Calculated properties

| formula | system | method | remark | result |
|---|---|---|---|---|
| cassiterite (SnO2) | Al_{Sn}-Ta_{Sn} complex, in its lowest form at each charge | DD-r2SCAN | the supercell may bias an open shell's anisotropy; not checked against measurements | lowest principal value of the force dipole tensor at defect charge q = +1, Fermi level at the top of the valence band (positive when it dilates the crystal) -17.4 eV; middle eigenvalue of the elastic dipole tensor, charge state +1, E_F at the valence band maximum (positive for lattice expansion) -16.7 eV; P_1 in the +1 charge state for E_F = E_v (elastic dipole principal values ordered P_1 ≥ P_2 ≥ P_3, positive for dilatation of the crystal) -3.4 eV |
| amorphous In-Ga-Zn oxide (In:Ga:Zn = 2:3:1) | O atom (bonded to 1 In and 2 Ga; 3.29 Å from the defect) at interstitial H (charge +1; as a hydroxyl; nearest metals Ga at 2.3 Å, Ga at 2.6 Å, In at 2.6 Å, In at 3.0 Å and Ga at 3.0 Å) | r²SCAN | such values missed their lab check; a learned potential made the glass | ¹⁷O quadrupole coupling C_Q (eQV_zz/h) 5.48 MHz; electric field gradient asymmetry parameter 0.28 |
| reaction RhO(EtCp)* → RhO* + (EtCp)* on Rh(100) | - | RPBE//rev-vdW-DF2 | this method puts whole depositions too far uphill; a bond is so stretched that an adsorbate may be little more than its pieces | Δ_rE for separately adsorbed species -0.39 eV |
| amorphous indium zinc oxide with an atomic In:Zn ratio of 1:2 | Zn atom (bonded to 4 O at 1.94 to 1.97 Å), defect-free, quenched sample 3 | LAK on r2SCAN geometries | such values missed their lab check; a learned potential made the glass | ⁶⁷Zn quadrupolar coupling constant C_Q 9.3 MHz |
| chlorine-passivated germanium (001) surface with 2×1 periodicity | reaction SiH2(g) + Cl* → SiH2Cl* (insertion in a surface bond) at a surface Sn atom next to Ge, 2.56 nm² cell | transition-state theory on ωB97M-V//r2SCAN+rVV10 | not checked against measurements; a lower path may exist | log10 of the rate constant in s⁻¹ from the adsorbed state at 300 °C 11.1; log10 of the rate constant in s⁻¹ from the adsorbed state at 400 °C 11.3; log10 of the rate constant in s⁻¹ from the adsorbed state at 500 °C 11.4 |
| the gas-phase dissociative ionization e⁻ + Ta(SiH3)F4 → Ta(SiH3)F3 + F⁺ + 2 e⁻ | - | CCSD(T)//ωB97X-D3(BJ) | not checked against measurements | thermodynamic threshold (T = 0 K) 23.34 eV |
| gas-phase dissociation HNsBu2 → CH3CH2CH(CH3)NH + CH3CHCH2CH3 | parent molecule: di-sec-butylamine | CCSD(T)//ωB97X-D3(BJ) | not checked against measurements | bond dissociation energy at 0 K 3.48 eV |
| Mg atom dissolved interstitially in amorphous Ta36Si14N50 | relaxed from the largest voids, mean over sites | PBEsol on r2SCAN geometries | the same calculation in r2SCAN missed its lab check; a learned potential made the glass; some hops end in hardly any well; the glass settled further at some sites; an estimate, as the glass settled further at some sites; single hops understate the barrier to diffusion | solution energy at the saddle point of the lowest-barrier hop, relative to bulk Mg 1.15 eV |